Simulation summary

formula, symmetry, case, theory, result
24R-SiC, R3m, "Ti on Si's site, site 3a at 0 0 0.29, in the growth that favours it most", r2SCAN with HSE06 band edges, formation energy with Fermi level in mid gap 2.43 eV
CaFe2Si4O12, C2, "(11-1) surface, ending in 0.5 Ca (out of CaO) over O and, on the other side, ending in Ca0.5O (out of CaO) over Si", r2SCAN+U, mean surface energy 1.18 J/m²; filled surface states above valence top 0.62 eV; empty surface states below conduction bottom 0.43 eV; mean tensile surface stress averaged over directions -0.6 N/m
Sc2TeSe2, #71, substitutional manganese on the scandium site, HSE06, transition level above valence band (0/-1) 0.04 eV; transition level below conduction band (0/-1) 1.30 eV
Y4PTe3, #65, "(201) surface, terminated by Y over Y2PTe3", r2SCAN+rVV10, surface energy 0.67 J/m2